Simulation summary

crystal, symmetry, functional, spontaneous polarization [μC cm⁻²]
Hg2I6Pb, P1, "r2SCAN+rVV10, at 0 K, by one route", 21.4
Ge2PbSe3, Cmc21, "r2SCAN+rVV10, at 0 K, by one route", 65.1
Ag2GeS3, Cmc21, "r2SCAN+rVV10, at 0 K, by one route", 51.2
CuS4ScZn2, R3m, "r2SCAN, at 0 K, by one route", 10.8
Cs2F5Y, P4/mmm, "r2SCAN, at 0 K, by one route", 0.0
AgNaTe, P63mc, "r2SCAN+rVV10, at 0 K, by one route", 24.1
GeI4K2, Pba2, "PBE, at 0 K, by one route", 11.1
dihydrogen monoxide, Pca21, "r2SCAN+rVV10, at 0 K, by one route", 39.9